{"compound": "Ca15Cu16CrO32", "space_group": "C2/m", "method": "r2SCAN+U", "atomic volume [Å³/atom]": 11.7}
{"compound": "pyrochlore Sc₂Mn₂O₇", "method": "r²SCAN", "atomic volume [Å³/atom]": 10.0}
{"compound": "half-Heusler RhScTe", "method": "DD-r2SCANH with spin-orbit coupling", "DD-r2SCANH minimum direct gap minus fundamental gap [eV]": 0.00}
{"compound": "Cu2GaAlO4", "space_group": "P-3m1", "system": "(10-10) surface", "method": "r²SCAN", "remark": "on (10−10)", "activation barrier Ea for dissociative adsorption of NH₃(g) calculated with the r2SCAN functional [eV]": 0.00}
{"compound": "Ti₃Ba₄O₁₀", "space_group": "Fmm2", "method": "r²SCAN", "separation between the self-trapped electron level and the bottom of the conduction band [eV]": 1.19, "energy gain on self-trapping of an excess electron [eV]": 0.37, "depth of the small electron polaron state localised on titanium [eV]": 1.19}
{"compound": "CuDyPbSe₃", "space_group": "Pnma", "method": "HSE06", "remark": "without spin-orbit coupling", "valence-band Nv*K* at the HSE06 level": 3.1, "smallest eigenvalue of the HSE06 hole effective mass tensor [mₑ]": 0.64, "HSE06-calculated hole mass mh along the highest-mass direction [mₑ]": 1.77, "minimum vertical separation between the two highest valence bands near the VBM (HSE06) [eV]": 0.00, "assured hole complexity factor calculated with the HSE06 hybrid functional": 3.1, "assured DOS mass md* for holes from HSE06 [mₑ]": 2.20}
{"compound": "Ca3Rh2P2", "space_group": "Pbcm", "method": "r²SCAN", "modulus of rigidity (G) [GPa]": 42, "Young's modulus E [GPa]": 108}
{"compound": "Sr6BiFe(BO3)6", "space_group": "R-3", "method": "HSE06", "calculated Eg^dir [eV]": 3.32}
{"compound": "potassium tungstate(20-1)", "space_group": "C2/m", "method": "r²SCAN", "surface energy [J m⁻²]": 0.25}
{"compound": "W₃B(021)", "space_group": "Cmcm", "method": "r²SCAN", "WF [eV]": 4.84}
{"compound": "wolframite-type ScTaO4", "space_group": "P2/c", "method": "r²SCAN", "remark": "without LO-TO splitting", "top zone-centre optical mode [cm⁻¹]": 828}
{"compound": "D024 Pd₃Hf(20-21)", "space_group": "P6₃/mmc", "method": "r²SCAN", "surface energy [J m⁻²]": 2.06}